## Hf$_{3}$PtCu$_{2}$Zn$_{3}$ [#189]
DFT-r2SCAN results
ε$_{2}$ at 0.5 eV excluding the intraband (Drude) term: 75
ε$_{2}$ at 0.75 eV excluding the intraband (Drude) term: 46
ε$_{2}$ at 1 eV excluding the intraband (Drude) term: 25
ε$_{2}$ at 1.25 eV excluding the intraband (Drude) term: 17
ε$_{2}$ at 1.5 eV excluding the intraband (Drude) term: 15
ε$_{2}$ at 2 eV excluding the intraband (Drude) term: 29

## Pd$_{8}$Au$_{2}$Sn [#12]
DFT-r2SCAN results
ε$_{2}$ at 3 eV excluding the intraband (Drude) term: 10
ε$_{2}$ at 5 eV excluding the intraband (Drude) term: 5.4

## Tl$_{4}$OTe [#11]
r²SCAN+rVV10 results
ε$_{2}$ at 0.5 eV excluding the intraband (Drude) term: 1.3
ε$_{2}$ at 0.75 eV excluding the intraband (Drude) term: 1.0
ε$_{2}$ at 1 eV excluding the intraband (Drude) term: 1.2
ε$_{2}$ at 1.25 eV excluding the intraband (Drude) term: 1.9
ε$_{2}$ at 1.5 eV excluding the intraband (Drude) term: 7.1
ε$_{2}$ at 2 eV excluding the intraband (Drude) term: 9.3

## Ba$_{3}$Pt$_{2}$Ag$_{3}$ [#63]
DFT-r2SCAN results
ε$_{2}$ at 0.5 eV excluding the intraband (Drude) term: 28
ε$_{2}$ at 0.75 eV excluding the intraband (Drude) term: 37
ε$_{2}$ at 1 eV excluding the intraband (Drude) term: 20
ε$_{2}$ at 1.25 eV excluding the intraband (Drude) term: 18
ε$_{2}$ at 1.5 eV excluding the intraband (Drude) term: 18
ε$_{2}$ at 2 eV excluding the intraband (Drude) term: 10